At the GGA-PBE level, NbMoSe₂Te₂ (P2/m) shows a mass per unit volume of 6.367 g/cm^3, a nearest-neighbor distance averaged over all atoms of 2.642 Å, a cell length a of 6.009 Å, a b of 3.464 Å, a unit-cell edge length c of 7.720 Å and a β angle of the conventional unit cell of 102.3 degrees. According to PET-OMAD-S (machine-learned potential), Al₃P₃N₈ (R3̄m) has an arithmetic mean of the Voigt and Reuss shear moduli of 240.4 GPa, an isotropic Young's modulus in the Voigt–Reuss–Hill (VRH) scheme of 559.6 GPa, an elastic stiffness coefficient c11 of 622.5 GPa, an elastic stiffness coefficient c12 of 107.9 GPa, an elastic stiffness coefficient c13 of 85.90 GPa and an elastic stiffness coefficient c33 of 693.4 GPa. At the PET-OMat-S (machine-learned potential) level, Cd6SSe4Te (P3m1) (remark: without LO-TO splitting) shows a top zone-centre optical mode of 255 cm⁻¹. At the PBE+D3(BJ) level, Ga₂TeSe (R3m) (+1.5% uniaxial strain parallel to [11̄00]) (remark: without LO-TO splitting) shows a top zone-centre optical mode of 284 cm⁻¹.